Simulation summary

* tetragonal Ti$_{3}$WCo$_{2}$ in P4/mmm: DFT (PBEsol) (remark: without LO-TO splitting) highest-frequency Γ mode without LO–TO splitting 329 cm^-1